formula  symmetry  system  theory  remark  result
CaGeO3  I41/a  N on O's site, site 16f at 0.14 0.47 0.56  r2SCAN with HSE06 band edges  further charges may be stable  zero-phonon line energy E_ZPL for capture of an electron by the defect with charge 0 2.32 eV; lattice relaxation energy for electron capture by the 0 charge state 1.20 eV; ⟨ħω⟩ (e⁻ capture, initial q = 0) 60 meV; lower bound on the Huang–Rhys factor S for electron capture in charge state 0 20.1; classical nonradiative multiphonon (NMP) barrier for electron capture in charge state 0 0.26 eV; emission peak energy for radiative electron capture in charge state 0 1.13 eV
skutterudite IrP3  Im-3  self-trapped hole  r2SCAN  no self-trapped carrier was found  trapping energy 0.00 eV